First-principles data

Within r²SCAN+U, Ni2 O6 Si1 Ti1 (space group C2/c, No. 15) is found to have a largest atomic moment of 1.71 μB, a magnetisation of 0.00 T and a lead of parallel spins over the best other order of -16 meV per magnetic atom.
Within r2SCAN meta-GGA, Mn13Si11N24 (space group P-4) is found to have a density of 4.43 g/cm³, an energy above competing phases of 20 meV/atom, a cohesive energy of 5.33 eV/atom and a states at Fermi level of 0.03 per eV per atom.